Computed values

- amorphous SiO2 surface at a coverage of 4.1 Si-CH3 groups per nm², Cl atom (bonded to Si of the surface) of reacted BCl3 (split into CH3BCl2 (with CH3 from the slab, with no bond to the surface) and Cl (on Si)), adsorbed at an areal density of 0.69/nm²: PBEsol ΔSCF on r2SCAN+rVV10 geometries (remark: its lab check passed, but had no case like this; one small patch, and a learned potential made the glass; other products may be lower) Cl 2p3/2 XPS peak position on a binding-energy scale zeroed at the adsorbate-free surface's vacuum level and calibrated with one measured line 204.84 eV
- reaction [WO2(C2O4)(OH)(H2O)]⁻(aq) ⇌ [WO2(C2O4)(OH)2]²⁻(aq) + H⁺(aq), ligand, in any protonation state: oxalate: ωB97M-V/SMD//B3LYP-D4 with 12 explicit outer waters plus a DLPNO-CCSD(T) correction found without them (remark: the same calculation in ωB97M-V/SMD missed its lab check; the method's mean absolute error on like measurements is 1.9 log units; a structure keeps a stray imaginary mode) pKa (25 °C) 4.6
- O vacancy with added H near the amorphous SiO2/amorphous InGaZnO4 interface (model 2), 6.4 angstroms inside the InGaZnO4 (amorphous) from interface 2: HISS (remark: one site in one model; includes a wider rearrangement of the stack; a lower structure may be missing; the passivant doesn't stay bonded at the defect; not checked against measurements) energy of reaction for passivation, atoms referenced to H2 molecules, Fermi energy at midgap of a-InGaZnO4 (negative = exothermic) -1.95 eV
- the aqueous cleavage of the Si-Br bond of SiH3-Br by HF, 3 further explicit waters, etchant at 1 mol/L, an alternative to the lowest path found, direct path with no adduct: LC-ωPBE-D3(BJ)/SMD//B3LYP-D4 (remark: this method missed its lab check) Gibbs free energy barrier at 25 °C (largest rise from the reactants or any preceding minimum) 29.2 kJ mol⁻¹
- amorphous multicomponent oxide with In, Ga and Zn cations in a mole ratio of 1:3:2, nearest metal to an H on metal at interstitial H (charge -1): HSE06 on r2SCAN geometries (remark: such values missed their lab check, which had only other elements; a learned potential made the glass; some sites include a lasting rearrangement of the glass; most sites probably have a lower form) mean magnitude of the ¹¹⁵In quadrupolar coupling constant C_Q over 4 sites where that atom is In 271 MHz, ¹¹⁵In C_Q magnitude (min. of 4 In sites) 83 MHz, upper end of the range of ¹¹⁵In C_Q magnitudes at 4 indium sites 400 MHz, SD (1σ) of abs(C_Q) for ¹¹⁵In over 4 In sites 136 MHz
- a parallel bilayer of H-MoTe2 sliding from AbA BcB to AbA CaC stacking, at -1% biaxial strain, sites lettered from the bottom, anions in capitals: DFT-LDA (remark: not checked against measurements; the LDA lacks long-range dispersion) Eb 13.45 meV Å⁻²
- HF-adsorbed β-Si3N4(10-10) (4.5 molecules/nm², initially bare), cell area 1.32 nm²: r2SCAN+rVV10 (remark: a rebuilt layer, which a real surface needn't reach) total number of ruptured back bonds in the cell 3
- chromium–iridium neutral-atom pair in isolation, μ < 0 if Ir is δ−, lowest-energy electronic solution found: scalar-relativistic r2SCAN dipole moment at a separation of 0.7 Å -2.31 D, dipole moment at a separation of 0.8 Å -2.02 D, dipole moment at a separation of 0.9 Å -2.02 D, dipole moment at a separation of 1 Å -2.05 D, dipole moment at a separation of 1.1 Å -2.19 D, dipole moment at a separation of 1.2 Å 0.02 D
- zinc-blende ZnSe, hydrogen at an interstitial site, minimum-energy configuration at every charge state: r²SCAN (remark: not checked against measurements) algebraically smallest eigenvalue of Pij, the elastic dipole tensor, in the +1 charge state with EF at the valence-band edge (positive if the crystal expands) 5.4 eV, middle eigenvalue of the elastic dipole tensor, charge state +1, EF at the valence band maximum (positive for lattice expansion) 5.4 eV, largest eigenvalue of the defect force-dipole tensor at charge +1, with the Fermi level at the valence band edge (positive when the defect expands the lattice) 7.8 eV
- gaseous GaCl2(OH2)⁻, singlet, in loosely held pieces, anion of: aquadichlorogallium: ωB97X-D3(BJ) Hirshfeld charge q(Ga) -0.01 e, Hirshfeld net atomic charge on each chlorine -0.42 e
- wurtzite aluminum nitride, native nitrogen interstitial, charge +1, spin 1, about Cs symmetry, nucleus: Al with 4 N at 1.90 to 1.91 Å, 2.77 Å from the atom with the most spin: HSE (remark: the isotropic part lacks core polarization) smallest-magnitude principal component of A(²⁷Al) -1.20 MHz, intermediate-magnitude principal value of the ²⁷Al hyperfine tensor -2.81 MHz, largest-magnitude principal value of the ²⁷Al hyperfine tensor -2.86 MHz
- IGZO (P2/m), gallium vacancy, ordered cation arrangement, net magnetization 1 μB (q = -2), 0 μB (q = -3): r²SCAN (remark: one charge is never the lowest (negative U); the same atoms are lower as another defect; less sure for a partly filled level; from an extrapolated curve; such barriers missed their lab check, and real ones can be far lower) height of the crossing point above the initial-state minimum in the configuration coordinate diagram, hole capture at q = -3 0.25 eV